According to r2SCAN meta-GGA, CoCuTi2 [Imm2] (remark: without LO-TO splitting) has a highest optical phonon frequency at Γ of 296 1/cm. At the r2SCAN meta-GGA level, Bi1 O6 Sb1 Sr2 [R-3, No. 148] (remark: without LO-TO splitting) shows a highest optical phonon frequency at Γ of 684 1/cm.